First-principles data

GeSi3O8 (space group C2/m) was studied in revPBE+D3(BJ), where its direction-averaged hole mass mh (harmonic mean) equals 1.254 m0.

Na2HgI4 (space group I-4) (+2% biaxial strain in the (001) plane, other dimensions held) was studied in GGA-PBE, where its direction-averaged hole mass mh (harmonic mean) equals 1.057 m0.

Ge2SiN4 (space group Pm) was studied in LDA (remark: doubtful), where its direction-averaged hole mass mh (harmonic mean) equals 1.625 m0.

Within MS2, ordered InGa0.5Al0.5S3 (space group R3) is found to have a direction-averaged hole mass mh (harmonic mean) of 0.671 m0.

Within GGA-PBEsol, ordered Ba0.5Sr0.5As2O6 (space group P2/m) is found to have a direction-averaged hole mass mh (harmonic mean) of 2.410 m0.

Within GLLB-SC, Se5S (space group P1) (remark: doubtful) is found to have a direction-averaged hole mass mh (harmonic mean) of 0.445 m0.

cubic perovskite cesium tin iodide (uniaxial ε_[111] = +2.4%, ε⊥ = 0) was studied in GGA-PBEsol (remark: doubtful: the gap is so narrow that the bands may be inverted), where its direction-averaged hole mass mh (harmonic mean) equals 0.027 m0.

ordered WSe0.75Te1.25 (space group Pm) was studied in GGA-PBE (remark: doubtful), where its direction-averaged hole mass mh (harmonic mean) equals 1.063 m0.

Within GGA-PBEsol, KTlAl2F8 (space group Cmmm) is found to have a direction-averaged hole mass mh (harmonic mean) of 1.443 m0.

Within GGA-PBE, a two-dimensional crystal of ZrPI is found to have a direction-averaged hole mass mh (harmonic mean) of 0.337 m0.

TaVSe5 (space group Pmm2) was studied in GGA-PBE (remark: doubtful: the gap is so narrow that the bands may be inverted), where its direction-averaged hole mass mh (harmonic mean) equals 0.511 m0.

PbCdSe2 (space group R3m) was studied in GGA-PBEsol, where its direction-averaged hole mass mh (harmonic mean) equals 0.558 m0.

In4Se3S (space group P3m1) was studied in PBE+D3(BJ), where its direction-averaged hole mass mh (harmonic mean) equals 0.151 m0.

Within GGA-PBE, Pb3ZrTi2O9 (space group P4mm) (+1.5% (001) biaxial strain, out-of-plane dimension fixed) is found to have a direction-averaged hole mass mh (harmonic mean) of 0.662 m0, an energy difference ΔE with respect to the unstrained lattice of 4.420 meV/atom and an average in-plane stress (tensile positive) of 3.542 GPa.

HgP2 (space group P21/c) was studied in r²SCAN (remark: doubtful: the gap is so narrow that the bands may be inverted), where its direction-averaged hole mass mh (harmonic mean) equals 0.197 m0.

wurtzite gallium phosphide (+1.6% (10-10) biaxial strain, out-of-plane dimension fixed) was studied in GLLB-SC, where its direction-averaged hole mass mh (harmonic mean) equals 0.264 m0. When unstrained GaP (F-43m) is measured, the hole mass is 0.6 m_e (weighted average).

Within r²SCAN, Na2H3CO4F (space group P21/m) (-2% isotropic strain within the (010) plane) (remark: doubtful) is found to have a direction-averaged hole mass mh (harmonic mean) of 5.164 m0.

Within LDA, CaZn3O4 (space group Amm2) (remark: doubtful) is found to have a direction-averaged hole mass mh (harmonic mean) of 0.770 m0.

ordered Mg0.25Cd0.25Zn0.5O (space group P3m1) (uniaxial ε_[1-100] = -3%, ε⊥ = 0) was studied in GGA-PBEsol, where its direction-averaged hole mass mh (harmonic mean) equals 0.478 m0, its energy difference ΔE with respect to the unstrained lattice equals 6.531 meV/atom and its tension-positive uniaxial stress equals -5.137 GPa.

KLaZr2O6 (space group Amm2) was studied in rVV10+U, where its direction-averaged hole mass mh (harmonic mean) equals 1.423 m0.

Na2FeO3 (space group Cmc21) (-0.5% isotropic strain within the (001) plane) was studied in PW91, where its direction-averaged hole mass mh (harmonic mean) equals 1.979 m0 and its maximum local spin moment equals 2.653 μB.

Within GGA-PBE, CaPbHf2O6 (space group P4/mmm) (lattice fixed to that of SrPbHf2O6) (remark: doubtful) is found to have a direction-averaged hole mass mh (harmonic mean) of 1.905 m0.

Within LDA, ordered In0.5Ga0.5P0.5As0.5 (space group P-4m2) (+1.5% isotropic strain within the (001) plane) (remark: doubtful: the gap is so narrow that the bands may be inverted) is found to have a direction-averaged hole mass mh (harmonic mean) of 0.060 m0.

γ-silicon nitride (+1.5% isotropic strain within the (001) plane) was studied in r²SCAN (remark: doubtful), where its direction-averaged hole mass mh (harmonic mean) equals 0.764 m0.